Computed values

formula & space group & method & density of electronic states g(E) within roughly 0.4 eV on either side of the Fermi level [states/eV per atom] \\
\hline
Cu$_3$MgCa$_2$As$_4$ & P$\bar{4}$m2 & HSE06 & 0.087 \\